When interstitial C near the SiO2/4H-SiC interfaces on both polar faces (0.5 Å deep in the 4H-SiC from interface 1, Si face (0001) in contact with SiO2, bonds to 2 C + 1 Si in charge state +2, to 1 C + 3 Si in charge state -2) is calculated with HSE (remark: one site in one model; one charge is only metastable; a lower state of another sort isn't counted; its depth differs with its charge; this method missed its lab check), the thermodynamic transition level ε(-1/-2) relative to the 4H-SiC valence band maximum is 3.23 eV, the E_C − E(-1/-2) for 4H-SiC is -0.09 eV, the thermodynamic transition level ε(-1/-2) relative to the valence band maximum of amorphous SiO2 is 5.41 eV and the E_C − E_t (-1/-2, a-SiO2) is 2.07 eV.